The Bi(Ni)⁰ defect (site 3 of 3) in Y4Ni3Bi8 [P-4m2, no. 115] (30-atom supercell) was studied in DFT-PBEsol (remark: doubtful), where its density of states within about 0.4 eV of the Fermi level equals 0.500 states/eV per atom. The (001) surface of Cr3Co [Cmcm] (6.0 Å film) was studied in DFT-r2SCAN (remark: doubtful: it includes the strain energy of another functional's geometry), where its surface energy equals 2.96 J/m².